Simulation summary

formula, system, functional, remark, shortest bond length O-H [Å], longest bond length O-H [Å], bond length O-Zr [Å], hydrogen-bond length from H to its acceptor (donated to Cl) [Å]
monoclinic ZrO2(-111) hydroxylated to 4.5 bridged OH groups/nm², "surface O atom (bonded to 2 H and Zr; donating an H bond to Cl; 0.9 Å above the adsorbate-free surface's top heavy atom) beside reacted HCl (split into Cl (on Zr) and H (on O)), surface concentration Γ = 0.75 nm⁻²", r2SCAN+rVV10, other products may be lower, 0.97, 0.99, 2.31, 2.14